Calculated properties

At the DFT (r2SCAN) level, a monolayer of In2Se3 based on the α-In2Se3 structure (at +2% biaxial strain, in a form with sixfold metals and the middle anion moved along a lattice vector, on the polar form's lattice) (remark: not checked against measurements) shows an energy relative to the polar form of 101.47 meV per 5-atom cell.
At the DFT (LDA) level, an α-In2Se3-structured In2S3 single layer (at -4% biaxial strain, in a form that is polar, but stacked as AbBaC, on the polar form's lattice) (remark: not checked against measurements) shows an energy relative to the polar form of 14.30 meV per 5-atom cell.